EAM (force field) run on FeCoPd (P3m1) (remark: without LO-TO splitting) finished: highest zone-center phonon frequency = 260 cm-1